DFT results

1. WC [P-6m2], N trapped at a vacancy of C, N next to 6 W and 2 C: r2SCAN Bader charge on N -1.47 e, N Bader volume 9.1 Å^3
2. wurtzite aluminium nitride, germanium–scandium defect pair (Ge_Al–Sc_Al), charge +1: r2SCAN Bader effective charge of an individual N atom at a distance of 1.2 Å from the defect center -2.02 e, Bader effective charge of an individual N atom at a distance of 2.4 Å from the defect center -2.14 e, Bader effective charge of an individual N atom at a distance of 2.5 Å from the defect center -2.15 e, mean Bader charge on 2 N atoms at 2.6 Å from the defect centre -2.26 e, Bader effective charge of an individual Al atom at a distance of 2.7 Å from the defect center 2.41 e, Bader effective charge of an individual N atom at a distance of 3.3 Å from the defect center -2.14 e